First-principles data

| Crystal | Space group | Theory | Remark | Result |
|---|---|---|---|---|
| orthorhombic yttrium gallium oxide Y3GaO6 | No. 36 | a photodiode's simulation (drift-diffusion, with HSE06's gap and carriers and r²SCAN's spectrum) | for evenly absorbed light, since the calculation absorbs none | saturation current density 1508.1 A/cm² |
| Cs2LiTbCl6 | Fm-3m | a photodiode's simulation (drift-diffusion, with HSE06's gap and AMSET on r²SCAN's bands) | for evenly absorbed light, since the calculation absorbs none | saturation current density 2765.8 A/cm² |
| K2CdGeS4 | I-42m | a photodiode's simulation (drift-diffusion, with HSE06's gap and AMSET on r²SCAN's bands) | for evenly absorbed light, since the calculation absorbs none | saturation current density 2140.0 A/cm² |
| trigonal Hf1 La1 O6 Sb1 | No. 149 | a photodiode's simulation (drift-diffusion, with HSE06's gap and AMSET on r²SCAN's bands) | - | saturation current density 1197.7 A/cm²; quantum efficiency at 193 nm 100 % |
| orthorhombic Cd1 Ge1 Li2 O4 | No. 31 | a photodiode's simulation (drift-diffusion, with HSE06's gap and AMSET on r²SCAN's bands) | for evenly absorbed light, since the calculation absorbs none | saturation current density 1701.6 A/cm² |
| Tl2CeCu2S4 | C2/m | a photodiode's simulation (drift-diffusion, with HSE06's gap and carriers and r²SCAN's spectrum) | for evenly absorbed light, since the calculation absorbs none | saturation current density 0.3 A/cm² |
| zinc-blende CdS | F-43m | a photodiode's simulation (drift-diffusion, with HSE06's gap and carriers and r²SCAN+rVV10's spectrum) | for evenly absorbed light, since the calculation absorbs none | saturation current density 422.0 A/cm² |
| rhombohedral scandium gallium oxide Sc3GaO6 | No. 148 | a photodiode's simulation (drift-diffusion, with HSE06's gap and carriers and r²SCAN's spectrum) | for evenly absorbed light, since the calculation absorbs none | saturation current density 2675.7 A/cm² |